Simulation summary

Within PBE, a slab cut parallel to the (10-10) plane of HfSi (~13 Å thick) is found to have a density of states within about 0.2 eV of the Fermi level of 0.266 states/eV per atom.
a (10-10)-oriented hexagonal FeGe surface (10.0 Å thick) was studied in PBE, where its density of states within about 0.2 eV of the Fermi level equals 0.621 states/eV per atom, its spin polarisation near the Fermi level equals -27.77 % and its largest spin moment on one atom equals 2.092 μB.